First-principles data

pair of neutral Hf and W atoms in vacuum, lowest electronic state found, relative to the separated-atom limit | scalar-relativistic Hartree-Fock (remark: not checked against measurements) | potential energy of interaction with the atoms 0.9 Å apart: 440.4 eV | potential energy of interaction with the atoms 1 Å apart: 262.0 eV
pair of neutral He and Ta atoms in vacuum, lowest electronic state found, relative to the separated-atom limit | scalar-relativistic r2SCAN (remark: not checked against measurements; lacks spin-orbit coupling, which matters here) | potential energy of interaction with the atoms 1.2 Å apart: 8.349 eV | potential energy of interaction with the atoms 1.3 Å apart: 5.207 eV | potential energy of interaction with the atoms 1.4 Å apart: 3.250 eV | potential energy of interaction with the atoms 1.5 Å apart: 2.054 eV | potential energy of interaction with the atoms 1.6 Å apart: 1.328 eV | potential energy of interaction with the atoms 1.8 Å apart: 0.641 eV
pair of neutral Ca and Fe atoms in vacuum, lowest electronic state found, relative to the separated-atom limit | scalar-relativistic MP2 (remark: not checked against measurements) | potential energy of interaction with the atoms 0.2 Å apart: 9807.2 eV | potential energy of interaction with the atoms 0.25 Å apart: 6097.9 eV | potential energy of interaction with the atoms 0.3 Å apart: 3930.1 eV | potential energy of interaction with the atoms 0.35 Å apart: 2628.9 eV | potential energy of interaction with the atoms 0.4 Å apart: 1832.5 eV | potential energy of interaction with the atoms 0.45 Å apart: 1328.9 eV
an isolated pair of neutral Mg and Sr atoms, lowest electronic state found, relative to the separate atoms | scalar-relativistic ωB97M-V (remark: not checked against measurements) | potential energy of interaction with the atoms 0.2 Å apart: 8666.4 eV | potential energy of interaction with the atoms 0.25 Å apart: 5410.4 eV | potential energy of interaction with the atoms 0.3 Å apart: 3531.9 eV | potential energy of interaction with the atoms 0.35 Å apart: 2411.4 eV | potential energy of interaction with the atoms 0.4 Å apart: 1718.9 eV | potential energy of interaction with the atoms 0.45 Å apart: 1270.4 eV
pair of neutral Ca and Sr atoms in vacuum, lowest electronic state found, relative to the separated-atom limit | scalar-relativistic Hartree-Fock (remark: not checked against measurements) | potential energy of interaction with the atoms 0.25 Å apart: 8228.9 eV | potential energy of interaction with the atoms 0.3 Å apart: 5405.4 eV | potential energy of interaction with the atoms 0.35 Å apart: 3772.7 eV | potential energy of interaction with the atoms 0.4 Å apart: 2645.9 eV | potential energy of interaction with the atoms 0.45 Å apart: 1873.8 eV | potential energy of interaction with the atoms 0.5 Å apart: 1371.0 eV
an isolated pair of neutral Li and Ne atoms, lowest electronic state found, relative to the separate atoms | scalar-relativistic PBE0 (remark: not checked against measurements) | potential energy of interaction with the atoms 0.6 Å apart: 71.44 eV | potential energy of interaction with the atoms 0.7 Å apart: 43.85 eV | potential energy of interaction with the atoms 0.8 Å apart: 26.38 eV | potential energy of interaction with the atoms 0.9 Å apart: 15.79 eV | potential energy of interaction with the atoms 1 Å apart: 9.443 eV | potential energy of interaction with the atoms 1.1 Å apart: 5.663 eV
an isolated pair of neutral He and Rh atoms, lowest electronic state found, relative to the separate atoms | scalar-relativistic MP2 (remark: not checked against measurements) | potential energy of interaction with the atoms 0.07 Å apart: 10564.6 eV | potential energy of interaction with the atoms 0.1 Å apart: 6143.6 eV | potential energy of interaction with the atoms 0.125 Å apart: 4238.6 eV | potential energy of interaction with the atoms 0.15 Å apart: 3069.4 eV | potential energy of interaction with the atoms 0.2 Å apart: 1798.8 eV | potential energy of interaction with the atoms 0.25 Å apart: 1168.7 eV
pair of neutral K and Re atoms in vacuum, lowest electronic state found, relative to the separated-atom limit | scalar-relativistic r2SCAN (remark: not checked against measurements; lacks spin-orbit coupling, which matters here) | potential energy of interaction with the atoms 1.6 Å apart: 11.47 eV | potential energy of interaction with the atoms 1.8 Å apart: 5.208 eV | potential energy of interaction with the atoms 2 Å apart: 2.747 eV | potential energy of interaction with the atoms 2.2 Å apart: 1.269 eV | potential energy of interaction with the atoms 2.4 Å apart: 0.410 eV | potential energy of interaction with the atoms 2.6 Å apart: -0.097 eV
pair of neutral P and Zn atoms in vacuum, lowest electronic state found, relative to the separated-atom limit | scalar-relativistic Hartree-Fock (remark: not checked against measurements) | potential energy of interaction with the atoms 0.2 Å apart: 8569.0 eV | potential energy of interaction with the atoms 0.25 Å apart: 5361.5 eV | potential energy of interaction with the atoms 0.3 Å apart: 3503.1 eV | potential energy of interaction with the atoms 0.35 Å apart: 2355.3 eV | potential energy of interaction with the atoms 0.4 Å apart: 1637.3 eV | potential energy of interaction with the atoms 0.45 Å apart: 1179.9 eV
pair of neutral Cr and Bi atoms in vacuum, lowest electronic state found, relative to the separated-atom limit | scalar-relativistic CCSD(T) (remark: not checked against measurements; lacks spin-orbit coupling, which matters here) | potential energy of interaction with the atoms 2 Å apart: 1.708 eV | potential energy of interaction with the atoms 2.2 Å apart: -0.364 eV | potential energy of interaction with the atoms 2.4 Å apart: -1.148 eV
an isolated pair of neutral Ti and La atoms, lowest electronic state found, relative to the separate atoms | scalar-relativistic LDA (remark: not checked against measurements) | potential energy of interaction with the atoms 0.3 Å apart: 7808.1 eV | potential energy of interaction with the atoms 0.35 Å apart: 5267.9 eV | potential energy of interaction with the atoms 0.4 Å apart: 3712.9 eV | potential energy of interaction with the atoms 0.45 Å apart: 2688.6 eV | potential energy of interaction with the atoms 0.5 Å apart: 1946.8 eV | potential energy of interaction with the atoms 0.6 Å apart: 1050.6 eV
pair of neutral C and Rb atoms in vacuum, lowest electronic state found, relative to the separated-atom limit | scalar-relativistic MP2 (remark: not checked against measurements) | potential energy of interaction with the atoms 0.9 Å apart: 72.53 eV | potential energy of interaction with the atoms 1 Å apart: 45.02 eV | potential energy of interaction with the atoms 1.1 Å apart: 28.14 eV | potential energy of interaction with the atoms 1.2 Å apart: 17.85 eV | potential energy of interaction with the atoms 1.3 Å apart: 11.54 eV | potential energy of interaction with the atoms 1.4 Å apart: 7.613 eV
pair of neutral Al and Rb atoms in vacuum, lowest electronic state found, relative to the separated-atom limit | scalar-relativistic Hartree-Fock (remark: not checked against measurements) | potential energy of interaction with the atoms 1.1 Å apart: 76.44 eV | potential energy of interaction with the atoms 1.2 Å apart: 54.12 eV | potential energy of interaction with the atoms 1.3 Å apart: 38.26 eV | potential energy of interaction with the atoms 1.4 Å apart: 27.17 eV | potential energy of interaction with the atoms 1.5 Å apart: 19.49 eV | potential energy of interaction with the atoms 1.6 Å apart: 14.18 eV
pair of neutral Xe and W atoms in vacuum, lowest electronic state found, relative to the separated-atom limit | scalar-relativistic CCSD(T) (remark: not checked against measurements; lacks spin-orbit coupling, which matters here; less sure, as one determinant describes the pair poorly) | potential energy of interaction with the atoms 2.2 Å apart: 2.890 eV
pair of neutral K and Bi atoms in vacuum, lowest electronic state found, relative to the separated-atom limit | scalar-relativistic CCSD(T) (remark: not checked against measurements; lacks spin-orbit coupling, which matters here) | potential energy of interaction with the atoms 3 Å apart: -0.758 eV
pair of neutral Ba and Ta atoms in vacuum, lowest electronic state found, relative to the separated-atom limit | scalar-relativistic ωB97M-V (remark: not checked against measurements) | potential energy of interaction with the atoms 0.4 Å apart: 8600.7 eV | potential energy of interaction with the atoms 0.45 Å apart: 5941.8 eV | potential energy of interaction with the atoms 0.5 Å apart: 4249.9 eV | potential energy of interaction with the atoms 0.6 Å apart: 2329.4 eV | potential energy of interaction with the atoms 0.7 Å apart: 1335.1 eV | potential energy of interaction with the atoms 0.8 Å apart: 793.4 eV
an isolated pair of neutral Li and C atoms, lowest electronic state found, relative to the separate atoms | scalar-relativistic LDA (remark: not checked against measurements) | potential energy of interaction with the atoms 1.2 Å apart: 1.716 eV | potential energy of interaction with the atoms 1.3 Å apart: -0.192 eV | potential energy of interaction with the atoms 1.4 Å apart: -1.465 eV | potential energy of interaction with the atoms 1.5 Å apart: -2.283 eV
pair of neutral Mn and Co atoms in vacuum, lowest electronic state found, relative to the separated-atom limit | scalar-relativistic r2SCAN (remark: not checked against measurements) | potential energy of interaction with the atoms 0.25 Å apart: 7364.0 eV | potential energy of interaction with the atoms 0.3 Å apart: 4734.6 eV | potential energy of interaction with the atoms 0.35 Å apart: 3214.8 eV | potential energy of interaction with the atoms 0.4 Å apart: 2281.0 eV | potential energy of interaction with the atoms 0.45 Å apart: 1598.6 eV | potential energy of interaction with the atoms 0.5 Å apart: 1111.2 eV
pair of neutral Sr and Sn atoms in vacuum, lowest electronic state found, relative to the separated-atom limit | scalar-relativistic LDA (remark: not checked against measurements) | potential energy of interaction with the atoms 0.3 Å apart: 11131.4 eV | potential energy of interaction with the atoms 0.35 Å apart: 7627.6 eV | potential energy of interaction with the atoms 0.4 Å apart: 5303.0 eV | potential energy of interaction with the atoms 0.45 Å apart: 3753.8 eV | potential energy of interaction with the atoms 0.5 Å apart: 2748.2 eV | potential energy of interaction with the atoms 0.6 Å apart: 1585.4 eV
pair of neutral P and Rb atoms in vacuum, lowest electronic state found, relative to the separated-atom limit | scalar-relativistic LDA (remark: not checked against measurements) | potential energy of interaction with the atoms 0.5 Å apart: 1121.5 eV | potential energy of interaction with the atoms 0.6 Å apart: 630.2 eV | potential energy of interaction with the atoms 0.7 Å apart: 383.7 eV | potential energy of interaction with the atoms 0.8 Å apart: 250.7 eV | potential energy of interaction with the atoms 0.9 Å apart: 170.2 eV | potential energy of interaction with the atoms 1 Å apart: 114.7 eV
pair of neutral H and Ag atoms in vacuum, lowest electronic state found, relative to the separated-atom limit | scalar-relativistic ωB97M-V (remark: not checked against measurements) | potential energy of interaction with the atoms 1.2 Å apart: -0.345 eV | potential energy of interaction with the atoms 1.3 Å apart: -1.431 eV
an isolated pair of neutral F and Ar atoms, lowest electronic state found, relative to the separate atoms | scalar-relativistic PBE0 (remark: not checked against measurements) | potential energy of interaction with the atoms 0.1 Å apart: 11918.9 eV | potential energy of interaction with the atoms 0.125 Å apart: 8366.8 eV | potential energy of interaction with the atoms 0.15 Å apart: 6171.2 eV | potential energy of interaction with the atoms 0.2 Å apart: 3640.5 eV | potential energy of interaction with the atoms 0.25 Å apart: 2290.1 eV | potential energy of interaction with the atoms 0.3 Å apart: 1520.3 eV
pair of neutral Fe and Hf atoms in vacuum, lowest electronic state found, relative to the separated-atom limit | scalar-relativistic ωB97M-V (remark: not checked against measurements; lacks spin-orbit coupling, which matters here) | potential energy of interaction with the atoms 1.6 Å apart: 2.311 eV | potential energy of interaction with the atoms 1.8 Å apart: 0.269 eV
an isolated pair of neutral Li and Os atoms, lowest electronic state found, relative to the separate atoms | scalar-relativistic r2SCAN (remark: not checked against measurements; lacks spin-orbit coupling, which matters here) | potential energy of interaction with the atoms 0.7 Å apart: 121.4 eV | potential energy of interaction with the atoms 0.8 Å apart: 72.98 eV | potential energy of interaction with the atoms 0.9 Å apart: 44.26 eV | potential energy of interaction with the atoms 1 Å apart: 27.03 eV | potential energy of interaction with the atoms 1.1 Å apart: 16.75 eV | potential energy of interaction with the atoms 1.2 Å apart: 10.69 eV